At the rev-vdW-DF2 + harmonic transition-state theory level, outward diffusion of H at the Ni-terminated δ-Ni2Si(100) surface (axes b < a < c, 1.9 H atoms/nm², from its most stable site up to 2.15 Å deep to that on the surface, no tunneling) (remark: not checked against measurements) shows a log10 of the rate coefficient in 1/s at 200 °C of 11.9, a log10 of the rate coefficient in 1/s at 300 °C of 12.1 and a log10 of the rate coefficient in 1/s at 400 °C of 12.3.
According to HSE06-D3(BJ)//r2SCAN+rVV10, the reaction O-H* + WCl5 → O-WCl4* + HCl on a-HfO2 (6.7 OH/nm²) (1.19 nm² cell) (remark: not checked against measurements; one patch of a glass that a learned potential made; other bonds change too) has a ΔE, separated reactants → adsorbed products of -2.48 eV, a reaction energy from the separated reactants to the separated products of -1.96 eV and a ΔE_des (gaseous product) of 0.52 eV.
According to DFT (r2SCAN), the Re_Si defect in α-quartz SiO2 (remark: the spin is unsure) has a local magnetic moment on the Re atom in charge state +1, within its PAW sphere of 1.49 μB, a local magnetic moment on the Re atom in charge state 0, within its PAW sphere of 0.82 μB, a local magnetic moment on the Re atom in charge state -1, within its PAW sphere of 1.65 μB and a local magnetic moment on the Re atom in charge state -2, within its PAW sphere of 2.29 μB.
At the harmonic transition-state theory on r2SCAN+rVV10//rev-vdW-DF2 level, the decomposition of surface-bound SiH3 to surface-bound SiH2 and hydrogen adatom on Ir(111) (remark: the same calculation in rev-vdW-DF2 missed its lab check on barriers; no saddle was found on the path) shows a log10 of the forward rate constant in s⁻¹ at 200 °C of 13.0, a log10 of the forward rate constant in s⁻¹ at 300 °C of 13.1, a log10 of the forward rate constant in s⁻¹ at 400 °C of 13.1 and a log10 of the site-normalized backward rate constant in s⁻¹ at unit coverages, 300 °C of 3.0.
According to B2GP-PLYP-D3(BJ)//ωB97X-D3(BJ), the gas-phase dissociative electron attachment e⁻ + MoO2Cl(OtBu) → MoO2Cl⁻ + OtBu (remark: not checked against measurements; a ground state's spin is unsure) has a thermochemical onset at 0 K of 2.34 eV.
At the ωB97X-D3(BJ) level, gaseous Ta(SiCl3)F4 shows a dipole moment of 1.06 D.
According to optB86b-vdW, a stack of MoSe2, MoSe2 and WSe2 (bottom to top) in AbA BcB CaC stacking (sites lettered from the bottom, anions in capitals, strained to a common lattice) (remark: not checked against measurements) has a VBM relative to the vacuum level above of -5.214 eV and a CB edge position vs. top vacuum level of -4.178 eV.
According to DFT (r2SCAN), a freestanding [110]-oriented nanowire, 1 nm in diameter, of CoSi in P2_13 (46 atoms per repeat, as Co23Si23, 300 K, current along the wire) (remark: not checked against measurements; magnetic here, unlike the bulk, perhaps spuriously) has a ballistic conductance at E − EF = -0.2 eV of 1.54 G₀, a ballistic conductance at E − EF = -0.1 eV of 1.97 G₀, a ballistic conductance at E − EF = +0.1 eV of 0.761 G₀ and a ballistic conductance at E − EF = +0.2 eV of 1.06 G₀.